Computed values

At the r²SCAN level, NiFe in Fd-3m (remark: doubtful: it includes the strain energy of another functional's geometry) shows an energy relative to the R-3m order of -16.20 meV/atom. According to GGA-PBE, GaAlO3 in Pm-3m has a density of states within about 0.2 eV of the Fermi level of 0.454 states/eV per atom. At the r²SCAN level, Hf4C3N in Pm-3m shows a volume of 12.2 Å³ per atom. At the SevenNet-0 (machine-learned potential) level, PtSi in P213 (remark: without LO-TO splitting) shows a highest zone-center phonon of 260 cm⁻¹. At the r2SCAN+rVV10 level, GeBiSbTe4 in R-3m (under an applied pressure of 8 GPa) shows a volume of 27.5 Å³ per atom. According to MACE-MPA-0 (machine-learned potential), LiAg3I4 in C2/m has a shear modulus (Hill average) of 9.19 GPa and a Young's modulus (Hill average) of 24.78 GPa. At the PET-OMat-S (machine-learned potential) level, HgCd3S2Te2 in P3m1 shows a volume of 31.2 Å³ per atom. According to GGA-PBEsol, AlVGe2 in R3m has a density of states within about 0.2 eV of the Fermi level of 0.727 states/eV per atom and a mean Fermi velocity of 4.377 10⁵ m/s.